First-principles data

The reaction O-H* + HfCpCl3 → O-Hf(C5H5)Cl2* + HCl (HfCpCl3 = trichloro(cyclopentadienyl)hafnium) at a full inhibitor layer of bis(dimethylamino)dimethylsilane (bound by SiMe2(NMe2)2 + H* → SiC4H12N* + C2H7N; 2.1 per nm²) on amorphous SiO2 surface with an OH density of 4.1 nm⁻² (A = 1.45 nm² per cell) was studied in optB88-vdW//r2SCAN+rVV10 (remark: not checked against measurements; one patch of a glass that a learned potential made; the slab has a lower form), where its transition-state level, with the zero of energy at the separated reactants equals 0.18 eV, its activation barrier relative to the adsorbed state equals 1.18 eV, its inhibitor-induced shift in transition-state energy (inhibited minus uninhibited surface, each at its best site) equals 0.72 eV, its adsorbed-product state energy with respect to the isolated reactants equals 0.15 eV and its net reaction energy with reactants and products at infinite separation equals 0.29 eV.